| Compound | Case | Method | Remark | Result |
|---|---|---|---|---|
| aqueous cleavage of the Si-O bond of SiF2-O in the ring SiF2O(SiH2O) (a cluster model of strained SiO2) by water | associative pathway in pure water, 3 extra explicit H2O | LC-ωPBE-D3(BJ)/SMD//B3LYP-D4 | this method missed its lab check | Gibbs energy of the reactant complex relative to the separated reactants (25 °C) 25.9 kJ/mol; Gibbs energy of the first intermediate relative to the separated reactants (adduct, 25 °C) -37.5 kJ/mol; Gibbs energy of the second intermediate relative to the separated reactants (adduct, 25 °C) -42.3 kJ/mol; Gibbs energy of the product complex relative to the separated reactants (25 °C) -112.2 kJ/mol |
| Si-H cleavage reaction between the F⁻ anion and silicon in aqueous media (cluster model: Si(SiH3)2(OH)-H) | 3 added explicit waters, c(etchant) = 1 mol/L, along the associative path | PBE0-D3(BJ)/SMD//B3LYP-D4 | this method missed its lab check | Gibbs energy of the reactant complex relative to the separated reactants (25 °C) 18.8 kJ/mol; Gibbs energy of the first transition state relative to the separated reactants (Si-F forms, 25 °C) 49.2 kJ/mol; Gibbs energy of the intermediate relative to the separated reactants (adduct, 25 °C) 40.0 kJ/mol; Gibbs energy of the second transition state relative to the separated reactants (Si-H breaks and 2 H transfers, 25 °C) 77.3 kJ/mol; Gibbs energy of the product complex relative to the separated reactants (25 °C) -30.7 kJ/mol |
| the aqueous cleavage of the B-O bond of B(OH)2-OSi(OH)3 (a cluster model of borosilicate glass) by HF2⁻ | 3 further explicit waters, etchant at 1 mol/L, associative path | LC-ωPBE-D3(BJ)/SMD//B3LYP-D4 | this method missed its lab check | Gibbs energy of the reactant complex relative to the separated reactants (25 °C) 6.6 kJ/mol; Gibbs energy of the first transition state relative to the separated reactants (B-F forms and H transfer, 25 °C) 41.4 kJ/mol; Gibbs energy of the first intermediate relative to the separated reactants (adduct, 25 °C) 10.1 kJ/mol; Gibbs energy of the second transition state relative to the separated reactants (H transfer, 25 °C) 18.1 kJ/mol; Gibbs energy of the second intermediate relative to the separated reactants (adduct, 25 °C) 8.8 kJ/mol; Gibbs energy of the third transition state relative to the separated reactants (B-O breaks and H transfer, 25 °C) 42.3 kJ/mol |
| aqueous-phase scission of the silicon–oxygen bond in Si(OH)3-OSiH3 (a molecular model for SiO2) by H2SO4 | extra explicit H2O: 3, etchant: 1 mol/L, preassociated, mechanism: associative | PBE0-D3(BJ)/SMD//B3LYP-D4 | this method missed its lab check | Gibbs energy of the reactant complex relative to the separated reactants (25 °C) 7.2 kJ/mol; Gibbs energy of the intermediate relative to the separated reactants (adduct, 25 °C) 64.1 kJ/mol; Gibbs energy of the second transition state relative to the separated reactants (Si-O breaks, 25 °C) 69.2 kJ/mol; Gibbs energy of the product complex relative to the separated reactants (25 °C) 32.9 kJ/mol |
| Si-Si bond-breaking attack of NH2O⁻(aq) on the Si(SiH3)2(OH)-SiH3 cluster model of silicon | 3 added explicit waters, c(etchant) = 1 mol/L, along the associative path | ωB97M-V/C-PCM//B3LYP-D4 | this method missed its lab check | Gibbs energy of the reactant complex relative to the separated reactants (25 °C) -28.3 kJ/mol; Gibbs energy of the first transition state relative to the separated reactants (Si-O forms and H transfer, 25 °C) 6.9 kJ/mol; Gibbs energy of the first intermediate relative to the separated reactants (adduct, 25 °C) -12.9 kJ/mol; Gibbs energy of the second transition state relative to the separated reactants (Si-Si breaks, 25 °C) 6.8 kJ/mol; Gibbs energy of the second intermediate relative to the separated reactants (with the bond broken and a new group on the center, 25 °C) -9.0 kJ/mol; Gibbs energy of the third transition state relative to the separated reactants (H transfer, 25 °C) -4.5 kJ/mol |
| HF2⁻ attack on the germanium model cluster GeH(GeH3)2-H in water with cleavage of the Ge–H bond | adduct-free direct pathway, 1 M etchant, 2 added explicit waters | PBE0-D3(BJ)/SMD//B3LYP-D4 | this method missed its lab check | Gibbs energy of the reactant complex relative to the separated reactants (25 °C) 29.9 kJ/mol; Gibbs energy of the transition state relative to the separated reactants (Ge-F forms, Ge-H breaks and H transfer, 25 °C) 132.2 kJ/mol; Gibbs energy of the product complex relative to the separated reactants (25 °C) 34.5 kJ/mol |
| breaking of the Si-O bond in a cluster model of SiO2, Si(OH)F2-OSiH3, on reaction with HF2⁻ in the aqueous phase | 1 further explicit water, etchant at 1 mol/L, associative path | ωB97M-V/C-PCM//B3LYP-D4 | this method missed its lab check; with so few waters the separated reactants lie too high, so the etchant seems too reactive | Gibbs energy of the reactant complex relative to the separated reactants (25 °C) 7.9 kJ/mol; Gibbs energy of the first transition state relative to the separated reactants (Si-F forms and H transfer, 25 °C) 16.7 kJ/mol; Gibbs energy of the intermediate relative to the separated reactants (adduct, 25 °C) -11.4 kJ/mol; Gibbs energy of the second transition state relative to the separated reactants (Si-O breaks and H transfer, 25 °C) 32.6 kJ/mol; Gibbs energy of the product complex relative to the separated reactants (25 °C) -23.4 kJ/mol |
| aqueous cleavage of the Si-O bond of Si(CH(CH3)2)(OH)2-OSiH3 (a cluster model of a low-k film or a silane's monolayer) by OH⁻ | 3 added explicit waters, c(etchant) = 1 mol/L, along the associative path | ωB97M-V/SMD//B3LYP-D4 | this method missed its lab check | Gibbs energy of the reactant complex relative to the separated reactants (25 °C) -11.4 kJ/mol; Gibbs energy of the first transition state relative to the separated reactants (Si-O forms, 25 °C) 45.6 kJ/mol; Gibbs energy of the intermediate relative to the separated reactants (adduct, 25 °C) 32.5 kJ/mol; Gibbs energy of the second transition state relative to the separated reactants (Si-O breaks, 25 °C) 40.3 kJ/mol; Gibbs energy of the product complex relative to the separated reactants (25 °C) -5.4 kJ/mol |
| aqueous oxidation of the Si-B bond of SiH2(OH)-BH3⁻ (a cluster model of boron-doped silicon) by HO2⁻ | single-step oxidation in 1 M etchant, 3 extra water molecules treated explicitly | ωB97M-V/C-PCM//B3LYP-D4 | this method missed its lab check; continuum solvation is poor at so high a charge | Gibbs energy of the reactant complex relative to the separated reactants (25 °C) 16.8 kJ/mol; Gibbs energy of the transition state relative to the separated reactants (Si-O forms, B-O forms, Si-B breaks, O-O breaks and H transfer, 25 °C) 87.2 kJ/mol; Gibbs energy of the product complex relative to the separated reactants (25 °C) -473.9 kJ/mol |
| the aqueous cleavage of the Si-O bond of Si(OH)2F-OH by F⁻ | 3 further explicit waters, etchant at 1 mol/L, associative path | PBE0-D3(BJ)/SMD//B3LYP-D4 | this method missed its lab check | Gibbs energy of the reactant complex relative to the separated reactants (25 °C) -1.9 kJ/mol; Gibbs energy of the first transition state relative to the separated reactants (Si-F forms, 25 °C) 25.3 kJ/mol; Gibbs energy of the intermediate relative to the separated reactants (adduct, 25 °C) 3.5 kJ/mol; Gibbs energy of the second transition state relative to the separated reactants (Si-O breaks and H transfer, 25 °C) 71.4 kJ/mol; Gibbs energy of the product complex relative to the separated reactants (25 °C) 4.5 kJ/mol |
| neutral Nb–O bond hydrolysis in NbO(OH)2–ONbO(OH)2 (Nb2O5 cluster model) in water | hydrolysis in pure H₂O, 3 explicit waters in addition to the reactants | PBE0-D3(BJ)/SMD//B3LYP-D4 | this method missed its lab check; includes the metal's uptake of water; the metal may hold too few waters; forms with a further bridge, which can be much lower, were left out | Gibbs energy of the reactant complex relative to the separated reactants (25 °C) -8.4 kJ/mol; Gibbs energy of the transition state relative to the separated reactants (Nb-O breaks, 25 °C) 32.7 kJ/mol; Gibbs energy of the product complex relative to the separated reactants (25 °C) 16.5 kJ/mol |
| the aqueous cleavage of the Si-O bond of Si(OPO(OH)2)(OSiH3)2-OSiH3 (a cluster model of SiO2) by HF with H3O⁺ | 3 further explicit waters, etchant at 1 mol/L, its parts already together, associative path | PBE0-D3(BJ)/SMD//B3LYP-D4 | this method missed its lab check | Gibbs energy of the reactant complex relative to the separated reactants (25 °C) -0.5 kJ/mol; Gibbs energy of the first transition state relative to the separated reactants (Si-F forms and H transfer, 25 °C) 46.8 kJ/mol; Gibbs energy of the first intermediate relative to the separated reactants (adduct, 25 °C) 19.9 kJ/mol; Gibbs energy of the second transition state relative to the separated reactants (H transfer, 25 °C) 29.4 kJ/mol; Gibbs energy of the second intermediate relative to the separated reactants (adduct, 25 °C) 20.4 kJ/mol; Gibbs energy of the third transition state relative to the separated reactants (Si-O breaks, 25 °C) 24.9 kJ/mol |
| neutral Ge–Si bond hydrolysis in GeH(SiH3)2–SiH3 (SiGe cluster model) in water | extra explicit H2O: 3, medium: pure water, mechanism: direct with no adduct | PBE0-D3(BJ)/SMD//B3LYP-D4 | this method missed its lab check | Gibbs energy of the reactant complex relative to the separated reactants (25 °C) 21.1 kJ/mol; Gibbs energy of the transition state relative to the separated reactants (Ge-O forms, Ge-Si breaks and 4 H transfers, 25 °C) 192.9 kJ/mol; Gibbs energy of the product complex relative to the separated reactants (25 °C) 45.8 kJ/mol |
| reaction of Si(NH2)3-NHSiH3 (Si3N4 cluster model) with two HF in water to break the Si–N bond | extra explicit H2O: 3, etchant: 1 mol/L, preassociated, mechanism: associative | ωB97M-V/C-PCM//B3LYP-D4 | this method missed its lab check | Gibbs energy of the reactant complex relative to the separated reactants (25 °C) -5.7 kJ/mol; Gibbs energy of the first transition state relative to the separated reactants (Si-F forms, 25 °C) 11.4 kJ/mol; Gibbs energy of the first intermediate relative to the separated reactants (adduct, 25 °C) -41.5 kJ/mol; Gibbs energy of the second transition state relative to the separated reactants (2 H transfers, 25 °C) -31.0 kJ/mol; Gibbs energy of the second intermediate relative to the separated reactants (adduct, 25 °C) -74.3 kJ/mol; Gibbs energy of the third transition state relative to the separated reactants (Si-F forms, 25 °C) -43.2 kJ/mol |
| aqueous cleavage of the Si-N bond of Si(OH)3-N(SiH3)2 (a cluster model of silicon nitride) by NH2OH (by its O) | 3 added explicit waters, c(etchant) = 1 mol/L, along the associative path | r2SCAN-D4/SMD//B3LYP-D4 | this method missed its lab check | Gibbs energy of the reactant complex relative to the separated reactants (25 °C) 6.7 kJ/mol; Gibbs energy of the first transition state relative to the separated reactants (Si-O forms, 25 °C) 45.5 kJ/mol; Gibbs energy of the first intermediate relative to the separated reactants (adduct, 25 °C) 40.1 kJ/mol; Gibbs energy of the second transition state relative to the separated reactants (H transfer, 25 °C) 69.1 kJ/mol; Gibbs energy of the second intermediate relative to the separated reactants (adduct, 25 °C) 53.7 kJ/mol; Gibbs energy of the product complex relative to the separated reactants (25 °C) -8.0 kJ/mol |
| aqueous-phase scission of the silicon–germanium bond in SiH(OH)2-GeH3 (a molecular model for SiGe) by HF | 3 added explicit waters, c(etchant) = 1 mol/L, along the associative path | ωB97M-V/SMD//B3LYP-D4 | this method missed its lab check | Gibbs energy of the reactant complex relative to the separated reactants (25 °C) 18.8 kJ/mol; Gibbs energy of the first transition state relative to the separated reactants (Si-F forms and 2 H transfers, 25 °C) 52.5 kJ/mol; Gibbs energy of the first intermediate relative to the separated reactants (adduct, 25 °C) 47.8 kJ/mol; Gibbs energy of the second transition state relative to the separated reactants (Si-Ge breaks, 25 °C) 53.5 kJ/mol; Gibbs energy of the second intermediate relative to the separated reactants (with the bond broken and a new group on the center, 25 °C) 30.2 kJ/mol; Gibbs energy of the product complex relative to the separated reactants (25 °C) -105.6 kJ/mol |
| aqueous cleavage of the Si-H bond of SiH-H on an edge of a ten-atom cage cut from silicon and capped with H, as on a (100) face (a cluster model of silicon) by F⁻ | 3 added explicit waters, c(etchant) = 1 mol/L, along the associative path | LC-ωPBE-D3(BJ)/SMD//B3LYP-D4 | this method missed its lab check | Gibbs energy of the reactant complex relative to the separated reactants (25 °C) 31.7 kJ/mol; Gibbs energy of the first transition state relative to the separated reactants (Si-F forms, 25 °C) 67.9 kJ/mol; Gibbs energy of the intermediate relative to the separated reactants (adduct, 25 °C) 59.3 kJ/mol; Gibbs energy of the second transition state relative to the separated reactants (Si-H breaks and H transfer, 25 °C) 121.7 kJ/mol; Gibbs energy of the product complex relative to the separated reactants (25 °C) 5.2 kJ/mol |
| the aqueous cleavage of the Ga-As bond of GaCl2(H2O)-AsH2 (a cluster model of GaAs) by OH⁻ | 3 further explicit waters, etchant at 1 mol/L, hydrolysis | ωB97M-V/C-PCM//B3LYP-D4 | this method missed its lab check; includes the metal's uptake of water; the metal may hold too few waters | Gibbs energy of the reactant complex relative to the separated reactants (25 °C) -79.3 kJ/mol; Gibbs energy of the first transition state relative to the separated reactants (Ga-As breaks, 25 °C) 18.9 kJ/mol; Gibbs energy of the intermediate relative to the separated reactants (with the bond broken and no new group other than water on the metal, 25 °C) 1.8 kJ/mol; Gibbs energy of the product complex relative to the separated reactants (25 °C) -70.0 kJ/mol |
| wet-etch step in which liquid water breaks the Si-C bond of Si(OH)F2-CH2SiH3 (cluster model for SiC or SiCO) | associative pathway in pure water, 3 extra explicit H2O | DLPNO-CCSD(T)/CBS//B3LYP-D4 plus ωB97M-V/SMD solvation | this method missed its lab check | Gibbs energy of the reactant complex relative to the separated reactants (25 °C) 15.3 kJ/mol; Gibbs energy of the intermediate relative to the separated reactants (adduct, 25 °C) 38.6 kJ/mol; Gibbs energy of the second transition state relative to the separated reactants (Si-C breaks and 2 H transfers, 25 °C) 174.1 kJ/mol; Gibbs energy of the product complex relative to the separated reactants (25 °C) -64.3 kJ/mol |
| the aqueous cleavage of the Si-N bond of Si(NHSiH3)3-NH2 (a cluster model of silicon nitride) by water (helped by NH4⁺) | 3 further explicit waters, etchant at 1 mol/L, associative path | ωB97M-V/C-PCM//B3LYP-D4 | this method missed its lab check | Gibbs energy of the reactant complex relative to the separated reactants (25 °C) 23.9 kJ/mol; Gibbs energy of the intermediate relative to the separated reactants (adduct, 25 °C) 16.5 kJ/mol; Gibbs energy of the second transition state relative to the separated reactants (Si-N breaks, 25 °C) 13.9 kJ/mol; Gibbs energy of the product complex relative to the separated reactants (25 °C) -26.1 kJ/mol |
| aqueous cleavage of the Si-N bond of Si(OH)-NH at a corner of the cage Si4(NH)6, whose other corners bear H (a cluster model of silicon nitride) by water | extra explicit H2O: 3, medium: pure water, mechanism: direct with no adduct | PBE0-D3(BJ)/SMD//B3LYP-D4 | this method missed its lab check | Gibbs energy of the reactant complex relative to the separated reactants (25 °C) -3.1 kJ/mol; Gibbs energy of the transition state relative to the separated reactants (Si-O forms and Si-N breaks, 25 °C) 52.9 kJ/mol; Gibbs energy of the product complex relative to the separated reactants (25 °C) -92.6 kJ/mol |
| Si nitride Si-N bond cleavage by OH⁻ (Si(OH)3-NHSiH3 cluster, aqueous phase) | 3 added explicit waters, c(etchant) = 1 mol/L, along the associative path | PBE0-D3(BJ)/SMD//B3LYP-D4 | this method missed its lab check | Gibbs energy of the reactant complex relative to the separated reactants (25 °C) -14.0 kJ/mol; Gibbs energy of the first transition state relative to the separated reactants (Si-O forms, 25 °C) 41.3 kJ/mol; Gibbs energy of the first intermediate relative to the separated reactants (adduct, 25 °C) 17.5 kJ/mol; Gibbs energy of the second transition state relative to the separated reactants (H transfer, 25 °C) 45.8 kJ/mol; Gibbs energy of the second intermediate relative to the separated reactants (adduct, 25 °C) 36.7 kJ/mol; Gibbs energy of the third transition state relative to the separated reactants (Si-N breaks, 25 °C) 36.9 kJ/mol |
| splitting of Si(CH3)2(OH)–OH (a cluster mimicking low-k organosilica) at the Si–O bond by HF and H3O⁺ acting together in water | 3 extra explicit H2O, [preassociated etchant] = 1 M, direct route, no adduct | ωB97M-V/SMD//B3LYP-D4 | this method missed its lab check | Gibbs energy of the reactant complex relative to the separated reactants (25 °C) 11.6 kJ/mol; Gibbs energy of the transition state relative to the separated reactants (Si-F forms, Si-O breaks and 3 H transfers, 25 °C) 56.8 kJ/mol; Gibbs energy of the product complex relative to the separated reactants (25 °C) -15.2 kJ/mol |
| aqueous cleavage of the Ga-O bond of Ga(OH)2(H2O)-OZn(OH)(H2O)2 (a cluster model of an oxide of In, Ga, Zn or Sn, such as IGZO or ITO) by F⁻ | plus 3 explicit H2O, etchant conc. 1 M, route beginning with attachment of the incoming group to the metal | r2SCAN-D4/SMD//B3LYP-D4 | this method missed its lab check; includes the metal's uptake of water; the metal may hold too few waters; forms with a further bridge, which can be much lower, were left out | Gibbs energy of the reactant complex relative to the separated reactants (25 °C) -9.3 kJ/mol; Gibbs energy of the first transition state relative to the separated reactants (Ga-F forms, 25 °C) 14.8 kJ/mol; Gibbs energy of the intermediate relative to the separated reactants (with the bond whole and a new group other than water on the metal, 25 °C) -10.9 kJ/mol; Gibbs energy of the second transition state relative to the separated reactants (Ga-O breaks, 25 °C) 15.0 kJ/mol; Gibbs energy of the product complex relative to the separated reactants (25 °C) 8.0 kJ/mol |
| HF-induced Si–Cl bond rupture in SiCl3-Cl in aqueous media | 3 added explicit waters, c(etchant) = 1 mol/L, along the associative path | LC-ωPBE-D3(BJ)/SMD//B3LYP-D4 | this method missed its lab check | Gibbs energy of the reactant complex relative to the separated reactants (25 °C) 34.4 kJ/mol; Gibbs energy of the first transition state relative to the separated reactants (Si-F forms and 2 H transfers, 25 °C) 61.8 kJ/mol; Gibbs energy of the intermediate relative to the separated reactants (adduct, 25 °C) 3.9 kJ/mol; Gibbs energy of the second transition state relative to the separated reactants (Si-Cl breaks, 25 °C) 19.2 kJ/mol; Gibbs energy of the product complex relative to the separated reactants (25 °C) -2.4 kJ/mol |
| F⁻-assisted hydrolysis of the Si–O bond in Si(OH)F2-OSiH3 (SiO2 cluster model) in aqueous solution | 3 added explicit waters, c(etchant) = 1 mol/L, along the associative path | PBE0-D3(BJ)/SMD//B3LYP-D4 | this method missed its lab check | Gibbs energy of the reactant complex relative to the separated reactants (25 °C) 7.2 kJ/mol; Gibbs energy of the first transition state relative to the separated reactants (Si-O forms and H transfer, 25 °C) 41.4 kJ/mol; Gibbs energy of the intermediate relative to the separated reactants (adduct, 25 °C) 6.4 kJ/mol; Gibbs energy of the second transition state relative to the separated reactants (Si-O breaks and H transfer, 25 °C) 34.3 kJ/mol; Gibbs energy of the product complex relative to the separated reactants (25 °C) -1.2 kJ/mol |
| aqueous Sn(OH)3-OSn(OH)3 + F⁻ reaction (Sn–O cleavage, SnO2 cluster model) | plus 6 explicit H2O, etchant conc. 1 M, route beginning with attachment of the incoming group to the metal | r2SCAN-D4/SMD//B3LYP-D4 | this method missed its lab check; includes the metal's uptake of water; the metal may hold too few waters; forms with a further bridge, which can be much lower, were left out | Gibbs energy of the reactant complex relative to the separated reactants (25 °C) -132.6 kJ/mol; Gibbs energy of the first transition state relative to the separated reactants (Sn-F forms and H transfer, 25 °C) -88.5 kJ/mol; Gibbs energy of the first intermediate relative to the separated reactants (with the bond whole and a new group other than water on the metal, 25 °C) -156.3 kJ/mol; Gibbs energy of the second transition state relative to the separated reactants (H transfer, 25 °C) -90.3 kJ/mol; Gibbs energy of the second intermediate relative to the separated reactants (with the bond whole and a new group other than water on the metal, 25 °C) -90.1 kJ/mol; Gibbs energy of the product complex relative to the separated reactants (25 °C) -111.7 kJ/mol |
| acid hydrolysis of the Si–F bond in Si(SiH3)3–F (a cluster model of halogen-etched silicon) by H3O⁺ in aqueous solution | no further explicit waters, etchant at 1 mol/L, direct path with no adduct | r2SCAN-D4/SMD//B3LYP-D4 | this method missed its lab check; with so few waters the separated reactants lie too high, so the etchant seems too reactive | Gibbs energy of the reactant complex relative to the separated reactants (25 °C) 20.7 kJ/mol; Gibbs energy of the transition state relative to the separated reactants (Si-O forms, Si-F breaks and H transfer, 25 °C) 185.8 kJ/mol; Gibbs energy of the product complex relative to the separated reactants (25 °C) 74.5 kJ/mol |
| H3O⁺-assisted hydrolysis of Si(OSiH3)2(CH3)–OSiH3 (a cluster mimicking low-k organosilica) at the Si–O bond in water | 3 added explicit waters, c(etchant) = 1 mol/L, along the associative path | ωB97M-V/SMD//B3LYP-D4 | this method missed its lab check; probably too high, as the hydronium must stay beside the bond | Gibbs energy of the reactant complex relative to the separated reactants (25 °C) 45.0 kJ/mol; Gibbs energy of the first transition state relative to the separated reactants (Si-O forms and H transfer, 25 °C) 96.2 kJ/mol; Gibbs energy of the intermediate relative to the separated reactants (adduct, 25 °C) 82.2 kJ/mol; Gibbs energy of the second transition state relative to the separated reactants (Si-O breaks, 25 °C) 88.5 kJ/mol; Gibbs energy of the product complex relative to the separated reactants (25 °C) 62.1 kJ/mol |
| NH3-facilitated reaction of water with SiH(SiH3)2-SiH3 (a silicon cluster model) that breaks the Si–Si bond in aqueous solution | 3 added explicit waters, c(etchant) = 1 mol/L, along the associative path | r2SCAN-D4/SMD//B3LYP-D4 | this method missed its lab check | Gibbs energy of the reactant complex relative to the separated reactants (25 °C) 30.5 kJ/mol; Gibbs energy of the first transition state relative to the separated reactants (Si-O forms, 25 °C) 77.4 kJ/mol; Gibbs energy of the first intermediate relative to the separated reactants (adduct, 25 °C) 69.1 kJ/mol; Gibbs energy of the second transition state relative to the separated reactants (Si-Si breaks, 25 °C) 99.3 kJ/mol; Gibbs energy of the second intermediate relative to the separated reactants (with the bond broken and a new group on the center, 25 °C) 81.9 kJ/mol; Gibbs energy of the third transition state relative to the separated reactants (H transfer, 25 °C) 76.0 kJ/mol |
| Si-C bond breaking in the Si(CH2SiH3)2(OH)-CH2SiH3 model cluster for SiC or SiCO (etch species: OH⁻, solvent: water) | 3 added explicit waters, c(etchant) = 1 mol/L, along the associative path | ωB97M-V/C-PCM//B3LYP-D4 | this method missed its lab check | Gibbs energy of the reactant complex relative to the separated reactants (25 °C) -4.3 kJ/mol; Gibbs energy of the first transition state relative to the separated reactants (Si-O forms, 25 °C) 65.6 kJ/mol; Gibbs energy of the intermediate relative to the separated reactants (adduct, 25 °C) 50.7 kJ/mol; Gibbs energy of the second transition state relative to the separated reactants (Si-C breaks and H transfer, 25 °C) 109.9 kJ/mol; Gibbs energy of the product complex relative to the separated reactants (25 °C) -80.9 kJ/mol |
| reaction in which aqueous H2O2 oxidizes the silicon–silicon bond of the Si(SiH3)(SnH3)(OH)-SiH3 cluster model for SiGeSn | single-step oxidation in 1 M etchant, 3 extra water molecules treated explicitly | ωB97M-V/C-PCM//B3LYP-D4 | this method missed its lab check | Gibbs energy of the reactant complex relative to the separated reactants (25 °C) 30.4 kJ/mol; Gibbs energy of the product complex relative to the separated reactants (25 °C) -497.2 kJ/mol |